1. adsorbate-free Mo (110) facet, Mg atom (bonded to 4 C, and to 3 Mo of the surface) of intact adsorbed MgCp2, coverage = 0.89/nm2: r2SCAN+rVV10 (remark: partly dissociated, with a bond stretched by over 18%) shortest Mg–C bond length 2.22 angstrom, largest bond length d(Mg–C) 2.52 angstrom, shortest adsorbate–surface Mg–Mo distance 2.67 angstrom, longest Mg–Mo(surf) bond length 2.97 angstrom, vertical distance above the highest heavy atom of the adsorbate-free surface 2.3 angstrom